[r²SCAN0] rhombohedral CsKCa2F6 (R32, rhombohedral): calculated Eg (direct) = 10.12 eV, mass density = 3.47 g/cc